First-principles data

DD-PBE0 on HSE06 geometries run on zincblende boron nitride, S-O pair (SN–ON), charge +1, spin 1/2, about Cs symmetry, nucleus: B with 4 N at 1.55 to 1.58 Å, 2.3 Å from the atom with the most spin, mean of 2 alike (remark: this charge is never the stable one) finished: isotropic ¹¹B hyperfine coupling constant = 13.3 MHz, dipolar hyperfine coupling T of ¹¹B (A∥ = a_iso + 2T) = -0.96 MHz, CQ(¹¹B) = -0.36 MHz, atomic spin population (Voronoi partitioning) = 0.024 electrons